We ran DFT (r2SCAN) on LiSrP(11-20) (P-6m2, hexagonal) (10.6 Å thick film) and found that its ionization potential is 3.2 eV.